Computed values

1. CaNiIn$_4$ in Cmcm, orthorhombic: DFT (r2SCAN) shear modulus 33 GPa, E 84 GPa
2. Sc$_3$GaC in Pm-3m, cubic: DFT (r2SCAN) shear modulus 94 GPa, E 218 GPa
3. K$_2$VS$_2$F in P-3m1, trigonal: DFT (r2SCAN) shear modulus 29 GPa, E 74 GPa
4. MgCdSi$_2$As$_4$ in I-4, tetragonal: r2SCAN+rVV10 shear modulus 33 GPa, E 85 GPa
5. TaTe5 in Cmcm: r2SCAN+D4 shear modulus 10 GPa, E 27 GPa
6. TaNb$_2$Au in Cmmm, orthorhombic: DFT (r2SCAN) shear modulus 59 GPa, E 159 GPa
7. La$_2$Al$_2$Sn in P4/mbm, tetragonal: DFT (r2SCAN) shear modulus 35 GPa, E 87 GPa
8. BaAg$_2$S$_2$ in P-3m1, trigonal: r2SCAN+rVV10 shear modulus 19 GPa, E 52 GPa
9. Ruddlesden–Popper Sr3Ti2O7 in I4/mmm: DFT (r2SCAN) shear modulus 93 GPa, E 232 GPa
10. Sc$_4$ZrO in C2/m, monoclinic: r2SCAN+rVV10 shear modulus 38 GPa, E 99 GPa
11. Pd$_3$In$_7$ in Im-3m, cubic: DFT (r2SCAN) shear modulus 43 GPa, E 111 GPa
12. Cu$_3$In$_3$O$_8$ in P2$_1$/c, monoclinic: DFT (r2SCAN) shear modulus 56 GPa, E 149 GPa
13. lithium orthothioborate in Pnma, orthorhombic: r2SCAN+rVV10 shear modulus 13 GPa, E 34 GPa
14. triiron aluminide in R-3m, rhombohedral: DFT (r2SCAN) shear modulus 80 GPa, E 207 GPa; vs experimental value: Fe3Al (DO3, Fm-3m): Young's modulus = 140 GPa (nominal Fe3Al, alloy listed with about 2.5 wt% Cr and 1 wt% Nb)
15. SrIr in Cmcm: r2SCAN+rVV10 shear modulus 26 GPa, E 70 GPa
16. Ga$_3$Re(NO$_2$)$_4$(NO$_3$)$_{16}$ in P1, triclinic: r2SCAN+rVV10 shear modulus 7 GPa, E 19 GPa
17. ThAl3 in P63/mmc: DFT (PBEsol) shear modulus 44 GPa, E 114 GPa
18. BaPd3Sn in I4mm: r2SCAN+rVV10 shear modulus 19 GPa, E 52 GPa
19. Heusler Ni2ZrIn in Fm-3m: DFT (r2SCAN) shear modulus 59 GPa, E 157 GPa
20. CaCu$_3$Co$_4$O$_{12}$ in Im-3, cubic: DFT (r2SCAN) shear modulus 112 GPa, E 289 GPa
21. Li$_4$Cr$_2$Ti$_3$V$_3$O$_{16}$ in Cm, monoclinic: r2SCAN+U shear modulus 79 GPa, E 202 GPa
22. W2B in Cmcm: DFT (r2SCAN) shear modulus 197 GPa, E 496 GPa
23. Ti$_3$BeP$_2$ in Pnma, orthorhombic: r2SCAN+rVV10 shear modulus 118 GPa, E 286 GPa
24. dysprosium indate in P6$_3$cm, hexagonal: DFT (r2SCAN) shear modulus 65 GPa, E 172 GPa